According to r2SCAN+U, Gd7Mo7O30 (space group R-3) has a bulk modulus B0 of 146 GPa.

According to r2SCAN, Co3FeO4 (space group Pm-3m) has a bulk modulus B0 of 194 GPa.

According to PBEsol, AgIn3 (space group Pm-3m) has a bulk modulus B0 of 55 GPa.

At the PBEsol level, ScZrTc2 (space group Fm-3m) shows a bulk modulus B0 of 168 GPa.

According to r2SCAN, Co3Mn10N13 (space group R3m) has a bulk modulus B0 of 203 GPa.

At the r2SCAN level, CoIrSb6 (space group C2/m) shows a bulk modulus B0 of 99 GPa.

At the r2SCAN+U level, MgMnF4 (space group P2/c) shows a bulk modulus B0 of 93 GPa.

According to r2SCAN+rVV10, Mg2Zn2Te3I2 (space group I-4m2) has a bulk modulus B0 of 24 GPa.

According to r2SCAN, SrAlSi (space group P-6m2) has a bulk modulus B0 of 56 GPa.

At the r2SCAN+rVV10 level, NaPbAt3 (space group Imm2) shows a bulk modulus B0 of 15 GPa.

At the r2SCAN level, NbWGeSi3 (space group P4mm) shows a bulk modulus B0 of 196 GPa.

According to r2SCAN+rVV10, Ti2P4O13S (space group P1) has a bulk modulus B0 of 66 GPa.

At the r2SCAN level, Re2B (space group P63/mmc) shows a bulk modulus B0 of 374 GPa.

According to r2SCAN, LiAl2TaN4 (space group Pmn21) has a bulk modulus B0 of 142 GPa.

According to PBEsol, Ti3Ni2Al (space group Fd-3m) has a bulk modulus B0 of 153 GPa.

At the r2SCAN+rVV10 level, Ca6As2Se3 (space group C2/m) shows a bulk modulus B0 of 39 GPa.

According to PBEsol, anti-ThCr2Si2-type La2BiO2 has a bulk modulus B0 of 65 GPa.

At the r2SCAN level, cubic perovskite SrTaO3 shows a bulk modulus B0 of 201 GPa.

At the r2SCAN level, CuBe7Al (space group I41md) shows a bulk modulus B0 of 128 GPa.

According to r2SCAN, Mn2Fe3Co4 (space group I4/mmm) has a bulk modulus B0 of 168 GPa.

At the r2SCAN+rVV10 level, NaPrSnSe3 (space group C2) shows a bulk modulus B0 of 42 GPa.

According to r2SCAN, HgGa2Te2 (space group P-6m2) has a bulk modulus B0 of 17 GPa.

According to r2SCAN, ZnSc6S4 (space group Cmcm) has a bulk modulus B0 of 94 GPa.

At the r2SCAN level, ordered Sr0.25Ca0.75SnO3 (space group Pm) shows a bulk modulus B0 of 165 GPa.

According to r2SCAN+rVV10, SnNbO4 (space group Cm) has a bulk modulus B0 of 161 GPa.

At the r2SCAN level, Sc4HfN5 (space group Immm) shows a bulk modulus B0 of 226 GPa.

According to r2SCAN, Ti4O5F (space group C2) has a bulk modulus B0 of 190 GPa.

At the r2SCAN level, ScRhSe (space group F-43m) shows a bulk modulus B0 of 125 GPa.

According to r2SCAN, KZnAlS3 (space group Cc) has a bulk modulus B0 of 55 GPa.

At the r2SCAN+rVV10 level, Cs2KSb (space group F-43m) shows a bulk modulus B0 of 14 GPa.

At the r2SCAN+U+rVV10 level, CoAlO3 (space group R-3) shows a bulk modulus B0 of 268 GPa.

At the r2SCAN+U level, Mn4B6O13 (space group I-43m) shows a bulk modulus B0 of 183 GPa.